Formula; System; Method; Remark; Result
initially bare α-quartz SiO2(0001), closed by siloxane bridges, after replacing 4.9 O per nm² by S; 1.44 nm² cell; r2SCAN+rVV10; -; "mean Bader charge (added S bonded to 2 Si) -1.40 e; mean S-Si bond length (added S bonded to 2 Si) 2.137 Å"
hydroxylated m-HfO2(-111) slab carrying 2.3 terminal OH and 2.3 bridging OH groups per square nanometre; reaction O-H* + BH3 → O-BH2* + H2 (first ligand exchange), computational cell spanning 1.31 nm^2; transition-state theory on rev-vdW-DF2//r2SCAN+rVV10; "r2SCAN+rVV10 missed its lab check on barriers; other bonds change too"; "log10 of the rate constant of crossing the barrier in s⁻¹ (from the adsorbed state, 100 °C) 5.7; log10 of the rate constant of crossing the barrier in s⁻¹ (from the adsorbed state, 200 °C) 7.4; log10 of the rate constant of crossing the barrier in s⁻¹ (from the adsorbed state, 300 °C) 8.6; log10 of the rate constant of crossing the barrier in s⁻¹ (from the adsorbed state, 400 °C) 9.4"